{"formula": "α-GeSe", "sg": "Pnma", "case": "Nb on Ge's site", "xc": "r2SCAN+rVV10 with HSE06 band edges", "remark": "less sure for a partly filled d or f shell; a charge may not be stable", "trap level E_t − E_v (+1/+2) [eV]": 0.11, "trap depth E_c − E_t (+1/+2) [eV]": 1.25, "trap level E_t − E_v (−1/0) [eV]": 1.12, "trap depth E_c − E_t (−1/0) [eV]": 0.24, "trap level E_t − E_v (−2/−1) [eV]": 1.34, "trap depth E_c − E_t (−2/−1) [eV]": 0.02}
{"formula": "ordered Hf0.5Zr0.5O2", "sg": "#2", "case": "Cd substitutional on Zr (CdZr), ordered alloy", "xc": "DD-RSH-CAM", "trap level E_t − E_v (0/+1) [eV]": 1.82, "trap depth E_c − E_t (0/+1) [eV]": 4.71, "trap level E_t − E_v (−2/0) [eV]": 1.97, "trap depth E_c − E_t (−2/0) [eV]": 4.56}
{"formula": "MgO", "sg": "Fm-3m", "case": "Hg on Mg's site, net spin 0 μB at charge 0 and 1 μB at charge -1", "xc": "HISS", "remark": "this method missed its lab check", "trap level E_t − E_v (−1/0) [eV]": 6.50, "trap depth E_c − E_t (−1/0) [eV]": 1.31}
{"formula": "baddeleyite-type hafnium oxide", "case": "Y-S pair (YHf–SO), lowest-energy configuration for each charge state", "xc": "r²SCAN", "remark": "not checked against measurements", "trap level E_t − E_v (+1/+3) [eV]": 0.92, "pressure coefficient of ε(+3/+1) − E_V [meV/GPa]": -2, "pressure dependence of the (+3/+1) level depth below E_C, d(E_C − E_T)/dP [meV/GPa]": 7}
{"formula": "bixbyite In2O3", "sg": "Ia-3", "case": "Hf on In's site next to a vacancy of O, on the In site with 6 O neighbours at a mean 2.19 Å, net spin 0 μB at charge +3 and 1 μB at charge +2", "xc": "HSE06", "remark": "the pair isn't bound at some charges", "trap level E_t − E_v (+2/+3) [eV]": 2.32, "trap depth E_c − E_t (+2/+3) [eV]": 0.28}
{"formula": "zinc-blende BP", "sg": "F-43m", "case": "Br on P's site", "xc": "DD-RSH-CAM", "trap level E_t − E_v (+1/+2) [eV]": 0.92, "trap depth E_c − E_t (+1/+2) [eV]": 1.03, "trap level E_t − E_v (0/+1) [eV]": 1.42, "trap depth E_c − E_t (0/+1) [eV]": 0.53}
{"formula": "cubic yttrium oxide", "sg": "#206", "case": "Ge-Al pair (GeY–AlY), lowest-energy configuration for each charge state", "xc": "HSE06", "remark": "its two charges lie on unlike sites or axes; not checked against measurements", "trap level E_t − E_v (−1/+1) [eV]": 3.64, "pressure coefficient of ε(+1/-1) − E_V [meV/GPa]": 50, "pressure dependence of the (+1/-1) level depth below E_C, d(E_C − E_T)/dP [meV/GPa]": -21}
{"formula": "wurtzite GaN", "sg": "P63mc", "case": "Cd on Ga's site next to Mn on Ga's site, in its lowest form at each charge", "xc": "DD-r2SCAN", "remark": "not checked against measurements", "trap level E_t − E_v (−1/0) [eV]": 1.52, "pressure coefficient of ε(0/-1) − E_V [meV/GPa]": 14, "pressure dependence of the (0/-1) level depth below E_C, d(E_C − E_T)/dP [meV/GPa]": 24}
{"formula": "extra Y atom in amorphous SiO2 with one OH group per six Si", "case": "average of the lowest-energy sites of the cells", "xc": "r²SCAN", "remark": "not checked against measurements; the glass is a bond-switching model", "trap level E_t − E_v (+1/+3) [eV]": 1.64, "trap level E_t − E_v (0/+1) [eV]": 5.28}
{"formula": "an extra In atom in amorphous HfO2", "case": "mean over cells' lowest sites", "xc": "PBEsol on r2SCAN geometries", "remark": "not checked against measurements; a learned potential made the glass", "trap level E_t − E_v (+1/+3) [eV]": 2.11}
{"formula": "zinc-blende ZnS", "sg": "F-43m", "case": "Au on Zn's site, in its lowest form at each charge", "xc": "HSE06", "remark": "the spin is unsure; not checked against measurements", "trap level E_t − E_v (0/+1) [eV]": 0.23, "pressure coefficient of ε(+1/0) − E_V [meV/GPa]": -14, "pressure dependence of the (+1/0) level depth below E_C, d(E_C − E_T)/dP [meV/GPa]": 77}
{"formula": "alpha-quartz silica", "case": "H-vacancy pair (H_{i}–V_{O}), spin magnetic moments of 1 and 0 μB in charge states 0 and -1, respectively, metastable in charge state 0", "xc": "r²SCAN", "remark": "one charge is never the lowest (negative U); this method missed its lab check", "trap level E_t − E_v (−1/0) [eV]": 4.35, "trap depth E_c − E_t (−1/0) [eV]": 2.26}